Simulation summary

We ran PBEsol ΔSCF on r²SCAN+rVV10 geometries on a surface Si atom (bonded to 3 N and H; 0.3 Å below the adsorbate-free surface's top heavy atom) beside intact adsorbed Si2H6 on bare (0001) face of beta-Si3N4 (coverage 0.67 per nm²) (remark: its lab check passed, but had no case like this; the surface is metastable, as it has a lower form; at best metastable, as a reacted form is lower) and found that its Si 2p3/2 binding energy (referenced to the vacuum level of the adsorbate-free surface, calibrated to one measured line) is 106.86 eV and its Si 2p3/2 BE shift from the substrate signal is 0.13 eV.

We ran HSE06 ΔSCF on r²SCAN+rVV10 geometries on a Si atom (in Cl3Si; bonded to 3 Cl, and to O of the surface) of reacted SiHCl3 (split into Cl3HOSi (with OH from the slab, with no bond to the surface) and H (on Si)) on Si0.5Ge0.5(100) with Si–OH and Ge–H on every dimer, alternating sides along the dimer row (coverage 0.82 per nm²) (remark: its lab check passed, but had no case like this; one random arrangement of the alloy; other products may be lower) and found that its Si 2p3/2 binding energy (referenced to the vacuum level of the adsorbate-free surface, calibrated to one measured line) is 108.29 eV and its Si 2p3/2 BE shift from the substrate signal is 4.55 eV.

We ran RPBE ΔSCF on r²SCAN+rVV10 geometries on a surface Si atom (bonded to 4 Ti and Si, and to Ru of the adsorbate; level with the adsorbate-free surface's top heavy atom) beside intact adsorbed RuCp2 on bare C54-TiSi2(001) (coverage 0.64 per nm²) (remark: its lab check passed, but had no case like this; the thin slab distorts; the surface is metastable, as it has a lower form; partly dissociated, with a bond stretched by over 18%; a bond of the surface opens) and found that its Si 2p3/2 BE (vs. E_F, one-point calibration to experiment) is 99.11 eV and its Si 2p3/2 BE shift from the substrate signal is 0.03 eV.

When a surface Si atom (bonded to 3 Si, and to N of the adsorbate; 0.4 Å below the adsorbate-free surface's top heavy atom) beside reacted SiH2(NEt2)2 (split into C4H12NSi (on Si) and C4H10N (on Si)) on bare Si(100), with buckled dimers (p(2×2)) (coverage 0.42 per nm²) is calculated with HSE06 ΔSCF on r²SCAN+rVV10 geometries (remark: its lab check passed, but had no case like this; other products may be lower), the Si 2p3/2 binding energy (referenced to the vacuum level of the adsorbate-free surface, calibrated to one measured line) is 105.23 eV and the Si 2p3/2 BE shift from the substrate signal is 0.94 eV.

When a surface Si atom (bonded to O and 2 C, and to O of the adsorbate; 1.4 Å below the adsorbate-free surface's top heavy atom) beside reacted SO2 (turned into CH3O2S (with CH3 from the slab, on Si)) on α-cristobalite SiO2(101) slab terminated by 2.4 Me3SiO and 2.4 OH groups per nm² of surface (coverage 0.61 per nm²) is calculated with HSE06 ΔSCF on r²SCAN+rVV10 geometries (remark: its lab check passed, but had no case like this; one of several forms of this termination; other products may be lower), the Si 2p3/2 binding energy (referenced to the vacuum level of the adsorbate-free surface, calibrated to one measured line) is 106.47 eV and the Si 2p3/2 BE shift from the substrate signal is -1.40 eV.

We ran PBEsol ΔSCF on r²SCAN+rVV10 geometries on a Si atom (bonded to 3 H and Si, and to 2 O of the surface) of intact adsorbed Si2H6 on hydroxylated monoclinic ZrO2(-111), with 4.5 bridging OH per nm² (coverage 0.75 per nm²) (remark: its lab check passed, but had no case like this; a bond of the surface opens) and found that its Si 2p3/2 binding energy (referenced to the vacuum level of the adsorbate-free surface, calibrated to one measured line) is 104.93 eV.

When a Si atom (in Cl3Si; bonded to 3 Cl, and to Ge of the surface; one of 2 alike) of the adsorbed product of the step Si2Cl6 → SiCl3* + SiCl3* (SiCl3 = trichlorosilyl) on bare Ge(100) in the p(2×2) buckled-dimer reconstruction (coverage 0.78 per nm²) is calculated with PBEsol ΔSCF on r²SCAN+rVV10 geometries (remark: its lab check passed, but had no case like this; the product may have lower forms), the Si 2p3/2 binding energy (referenced to the vacuum level of the adsorbate-free surface, calibrated to one measured line) is 106.77 eV.